DFT results

Q: What does r2SCAN0 give for Sr23CaHf4O32 (Cmmm)?
A: The ρ<sub>calc</sub> is 5.34 g/cm³ and the ΔE vs. competing phases is 27 meV atom⁻¹.

Task: estimate the r²SCAN result for Ruddlesden-Popper Mn<sub>2</sub>Sr<sub>3</sub>O<sub>7</sub>.
Answer: ρ<sub>calc</sub> 5.59 g/cm³, ΔE vs. competing phases 13 meV atom⁻¹ and atomization energy per atom 5.35 eV atom⁻¹

Q: What does GGA-PBEsol give for ThSr<sub>2</sub>O<sub>4</sub> (Pbam)?
A: The ρ<sub>calc</sub> is 6.71 g/cm³ and the ΔE vs. competing phases is 31 meV atom⁻¹.

Q: What does r2SCAN+rVV10 give for FeReZr (Amm2)?
A: The ρ<sub>calc</sub> is 11.47 g/cm³, the ΔE vs. competing phases is 21 meV atom⁻¹, the atomization energy per atom is 6.58 eV atom⁻¹ and the N(E<sub>F</sub>) is 0.62 per eV per atom.

Q: What does r2SCAN+rVV10 give for Ba3In2Sn3 (Cmcm)?
A: The ρ<sub>calc</sub> is 5.85 g/cm³, the ΔE vs. competing phases is 26 meV atom⁻¹, the atomization energy per atom is 3.53 eV atom⁻¹ and the N(E<sub>F</sub>) is 0.21 per eV per atom.

Task: estimate the HSE result for TaNdO<sub>4</sub> (P2/c).
Answer: ρ<sub>calc</sub> 8.15 g/cm³ and ΔE vs. competing phases -63 meV atom⁻¹

Q: What does r²SCAN give for zircon-type VLaO<sub>4</sub>?
A: The ρ<sub>calc</sub> is 4.62 g/cm³, the ΔE vs. competing phases is -172 meV atom⁻¹ and the atomization energy per atom is 6.61 eV atom⁻¹.

Q: What does r²SCAN give for zeta-Zn<sub>13</sub>Mn?
A: The ρ<sub>calc</sub> is 7.29 g/cm³, the atomization energy per atom is 1.56 eV atom⁻¹ and the N(E<sub>F</sub>) is 0.232 per eV per atom.

Task: estimate the r2SCAN+rVV10 result for Ga8Sb7N (F-43m).
Answer: ρ<sub>calc</sub> 5.72 g/cm³, ΔE vs. competing phases 198 meV atom⁻¹, atomization energy per atom 3.11 eV atom⁻¹ and N(E<sub>F</sub>) 0.24 per eV per atom

Task: estimate the r2SCAN+rVV10 result for NaBiF6 (R-3).
Answer: ρ<sub>calc</sub> 4.88 g/cm³, ΔE vs. competing phases -69 meV atom⁻¹ and atomization energy per atom 3.49 eV atom⁻¹

Q: What does r²SCAN give for Zr6Sn2O (P4/mnc)?
A: The ρ<sub>calc</sub> is 7.36 g/cm³, the ΔE vs. competing phases is 120 meV atom⁻¹, the atomization energy per atom is 5.76 eV atom⁻¹ and the N(E<sub>F</sub>) is 0.54 per eV per atom.

Task: estimate the r²SCAN result for cubic TiCaO<sub>3</sub>.
Answer: ρ<sub>calc</sub> 3.95 g/cm³, ΔE vs. competing phases 66 meV atom⁻¹ and atomization energy per atom 6.43 eV atom⁻¹
As measured, TiCaO3 (Pnma) has a density of 4.05 g/cm³.

Q: What does r²SCAN give for Sn<sub>3</sub>MgCu<sub>2</sub>S<sub>8</sub> (R-3m) (ISPIN = 1)?
A: The ρ<sub>calc</sub> is 4.46 g/cm³.
Experiment gives Sn3MgCu2S8 (cubic, Fd-3m) a density of 4.49 g/cm³ (powder, calculated from lattice parameters, X-ray).

Task: estimate the r²SCAN result for Rh<sub>3</sub>Ni<sub>3</sub>Ta<sub>2</sub> (Amm2).
Answer: ρ<sub>calc</sub> 13.22 g/cm³, ΔE vs. competing phases 26 meV atom⁻¹, atomization energy per atom 6.22 eV atom⁻¹ and N(E<sub>F</sub>) 0.68 per eV per atom

Q: What does r²SCAN give for Nb5Se (Cmmm) (no spin)?
A: The ρ<sub>calc</sub> is 8.59 g/cm³ and the N(E<sub>F</sub>) is 0.79 per eV per atom.

Task: estimate the r²SCAN result for BiAlTeO6 (P312).
Answer: ρ<sub>calc</sub> 6.81 g/cm³, ΔE vs. competing phases -12 meV atom⁻¹ and atomization energy per atom 4.63 eV atom⁻¹

Task: estimate the r²SCAN result for CuMg<sub>6</sub>Li<sub>2</sub> (P-62m).
Answer: ρ<sub>calc</sub> 2.07 g/cm³, ΔE vs. competing phases 45 meV atom⁻¹, atomization energy per atom 1.95 eV atom⁻¹ and N(E<sub>F</sub>) 0.41 per eV per atom

Task: estimate the GGA-PBEsol result for Cu4Si (I4/m).
Answer: ρ<sub>calc</sub> 8.18 g/cm³, ΔE vs. competing phases 22 meV atom⁻¹ and N(E<sub>F</sub>) 0.26 per eV per atom
When Cu4Si (phase not stated) is measured, the density is 7.53 g/cm³.

Q: What does optB86b-vdW give for Ca<sub>4</sub>S<sub>3</sub> (R-3m)?
A: The ρ<sub>calc</sub> is 2.39 g/cm³, the ΔE vs. competing phases is 42 meV atom⁻¹ and the N(E<sub>F</sub>) is 0.23 per eV per atom.

Task: estimate the GGA-PBEsol result for rock-salt TaC (Fm-3m).
Answer: ρ<sub>calc</sub> 14.65 g/cm³, ΔE vs. competing phases -21 meV atom⁻¹ and N(E<sub>F</sub>) 0.31 per eV per atom
When it is measured, the density is 14.5 g/cm³ (cubic, 293 K).

Q: What does r²SCAN give for Hf<sub>3</sub>CaN<sub>4</sub> (Cmmm)?
A: The ρ<sub>calc</sub> is 10.84 g/cm³, the ΔE vs. competing phases is 25 meV atom⁻¹, the atomization energy per atom is 6.89 eV atom⁻¹ and the N(E<sub>F</sub>) is 0.20 per eV per atom.

Task: estimate the r²SCAN result for α-MoNiO<sub>4</sub>.
Answer: ρ<sub>calc</sub> 4.99 g/cm³, ΔE vs. competing phases -69 meV atom⁻¹ and atomization energy per atom 5.45 eV atom⁻¹

Task: estimate the r²SCAN result for BiPb<sub>7</sub>Rb<sub>24</sub>F<sub>48</sub> (P1).
Answer: ρ<sub>calc</sub> 4.76 g/cm³, ΔE vs. competing phases 22 meV atom⁻¹ and atomization energy per atom 3.75 eV atom⁻¹

Q: What does r²SCAN give for Sn<sub>3</sub>CaO<sub>4</sub> (P-62c)?
A: The ρ<sub>calc</sub> is 5.55 g/cm³, the ΔE vs. competing phases is 154 meV atom⁻¹ and the atomization energy per atom is 4.66 eV atom⁻¹.